Simulation summary

compound	symmetry	functional	remark	result
CaAg2Sn	P4/mmm	PET-OMat-S (machine-learned potential)	-	elastic constant C44 24.69 GPa; Poisson's ratio (Hill average) 0.302; longitudinal speed of sound in a polycrystal 3.494 km/s; transverse speed of sound in a polycrystal 1.862 km/s; elastic Debye temperature 218.3 K
Mg2NiIr	Fm-3m	r2SCAN	-	elastic constant C44 94.88 GPa; Poisson's ratio (Hill average) 0.288; longitudinal speed of sound in a polycrystal 4.943 km/s; transverse speed of sound in a polycrystal 2.696 km/s; elastic Debye temperature 369.7 K
MgLa2InN	P4/mmm	SevenNet-l3i5 (machine-learned potential)	-	elastic constant C44 36.79 GPa; Poisson's ratio (Hill average) 0.326; longitudinal speed of sound in a polycrystal 4.267 km/s; transverse speed of sound in a polycrystal 2.167 km/s; elastic Debye temperature 250.3 K
RbNaCdSnCl6	R3	PET-MAD-S 1.6 (machine-learned potential)	-	elastic constant C44 9.92 GPa; Poisson's ratio (Hill average) 0.364; longitudinal speed of sound in a polycrystal 3.472 km/s; transverse speed of sound in a polycrystal 1.606 km/s; elastic Debye temperature 175.5 K
LaYHgZn	F-43m	PBEsol+SOC	-	elastic constant C44 29.14 GPa; Poisson's ratio (Hill average) 0.356; longitudinal speed of sound in a polycrystal 3.307 km/s; transverse speed of sound in a polycrystal 1.564 km/s; elastic Debye temperature 178.8 K
CrAu2Pd	P4/mmm	MACE-MPA-0 (machine-learned potential)	-	elastic constant C44 71.02 GPa; Poisson's ratio (Hill average) 0.349; longitudinal speed of sound in a polycrystal 3.849 km/s; transverse speed of sound in a polycrystal 1.855 km/s; elastic Debye temperature 242.9 K
Mg3Ga	Pm-3m	r2SCAN	-	elastic constant C44 29.97 GPa; Poisson's ratio (Hill average) 0.269; longitudinal speed of sound in a polycrystal 5.296 km/s; transverse speed of sound in a polycrystal 2.978 km/s; elastic Debye temperature 363.8 K
LiCaP	P-6m2	PET-OMat-S (machine-learned potential)	-	elastic constant C44 17.77 GPa; Poisson's ratio (Hill average) 0.240; longitudinal speed of sound in a polycrystal 6.277 km/s; transverse speed of sound in a polycrystal 3.671 km/s; elastic Debye temperature 446.7 K
RbBaCO3F	P-6m2	vdW-DF3-opt2	doubtful: the cell is unstable against strain in DFT	elastic constant C44 10.56 GPa; Poisson's ratio (Hill average) 0.348; longitudinal speed of sound in a polycrystal 3.998 km/s; transverse speed of sound in a polycrystal 1.931 km/s; elastic Debye temperature 242.4 K
Zn3Be3Se5Te	P3m1	PET-OMAD-S (machine-learned potential)	-	elastic constant C44 30.67 GPa; Poisson's ratio (Hill average) 0.276; longitudinal speed of sound in a polycrystal 4.706 km/s; transverse speed of sound in a polycrystal 2.619 km/s; elastic Debye temperature 317.4 K
ScHfO	P4/nmm	SevenNet-0 (machine-learned potential)	-	elastic constant C44 46.96 GPa; Poisson's ratio (Hill average) 0.403; longitudinal speed of sound in a polycrystal 4.850 km/s; transverse speed of sound in a polycrystal 1.953 km/s; elastic Debye temperature 265.2 K
BeTlAlSe4	I-4	PET-OMAD-S (machine-learned potential)	-	elastic constant C44 33.35 GPa; Poisson's ratio (Hill average) 0.266; longitudinal speed of sound in a polycrystal 3.647 km/s; transverse speed of sound in a polycrystal 2.058 km/s; elastic Debye temperature 235.8 K
Cr2Ge2STe3	R3m	SevenNet-0 (machine-learned potential)	doubtful: it relaxed to a cell whose proportions differ from the given one's by over 8%	elastic constant C44 26.07 GPa; Poisson's ratio (Hill average) 0.354; longitudinal speed of sound in a polycrystal 3.888 km/s; transverse speed of sound in a polycrystal 1.846 km/s; elastic Debye temperature 216.8 K
ZnAl2TiO6	R3	MACE-MPA-0 (machine-learned potential)	-	elastic constant C44 71.32 GPa; highest zone-centre vibration of the computed cell 692.3 cm⁻¹; Poisson's ratio (Hill average) 0.300; longitudinal speed of sound in a polycrystal 8.170 km/s; transverse speed of sound in a polycrystal 4.366 km/s; elastic Debye temperature 682.9 K
Ti3IrRhIn3	P-6	PBEsol	-	elastic constant C44 71.53 GPa; Poisson's ratio (Hill average) 0.291; longitudinal speed of sound in a polycrystal 5.043 km/s; transverse speed of sound in a polycrystal 2.740 km/s; elastic Debye temperature 352.2 K
GeSb4Se7	P-3m1	LDA	-	elastic constant C44 40.98 GPa; Poisson's ratio (Hill average) 0.231
GaAl2BAs4	P3m1	PET-MAD-S 1.6 (machine-learned potential)	-	elastic constant C44 41.54 GPa; Poisson's ratio (Hill average) 0.241; Vickers hardness (empirical estimate) 7.372 GPa; longitudinal speed of sound in a polycrystal 5.714 km/s; transverse speed of sound in a polycrystal 3.340 km/s; elastic Debye temperature 402.3 K
Ta3W2Mo	P3m1	EAM (force field)	-	elastic constant C44 93.39 GPa; Poisson's ratio (Hill average) 0.316; longitudinal speed of sound in a polycrystal 4.729 km/s; transverse speed of sound in a polycrystal 2.453 km/s; elastic Debye temperature 319.4 K
CoLi7	I4/mmm	MACE-MPA-0 (machine-learned potential)	-	elastic constant C44 16.64 GPa; Poisson's ratio (Hill average) 0.335; longitudinal speed of sound in a polycrystal 4.910 km/s; transverse speed of sound in a polycrystal 2.447 km/s; elastic Debye temperature 317.8 K
Ta3Ir2In3	P-62m	SevenNet-l3i5 (machine-learned potential)	doubtful: it relaxed to a cell whose proportions differ from the given one's by over 8%	elastic constant C44 41.91 GPa; Poisson's ratio (Hill average) 0.401; longitudinal speed of sound in a polycrystal 3.636 km/s; transverse speed of sound in a polycrystal 1.476 km/s; elastic Debye temperature 187.7 K
LiGaS2	P-4m2	PET-MAD-S 1.6+D3(BJ) (machine-learned potential)	-	elastic constant C44 26.66 GPa; Poisson's ratio (Hill average) 0.296; longitudinal speed of sound in a polycrystal 5.277 km/s; transverse speed of sound in a polycrystal 2.839 km/s; elastic Debye temperature 351.4 K
Au2AgSn	P4/mmm	PET-OMat-S (machine-learned potential)	-	elastic constant C44 21.37 GPa; Poisson's ratio (Hill average) 0.414
TiSi2C3	P63mc	PET-MAD-S 1.6+D3(BJ) (machine-learned potential)	-	elastic constant C44 77.27 GPa; Poisson's ratio (Hill average) 0.246; longitudinal speed of sound in a polycrystal 10.16 km/s; transverse speed of sound in a polycrystal 5.893 km/s; elastic Debye temperature 873.0 K
Sc2NiAg	Fm-3m	PBEsol	-	elastic constant C44 38.84 GPa; Poisson's ratio (Hill average) 0.354; longitudinal speed of sound in a polycrystal 4.951 km/s; transverse speed of sound in a polycrystal 2.350 km/s; elastic Debye temperature 304.3 K